2H-CuScO2, manganese-for-copper substitution (Mn_{Cu}), 1/8 substitution; r2SCAN meta-GGA; net spin moment of the cell 4 μB; largest spin moment on one atom 3.559 μB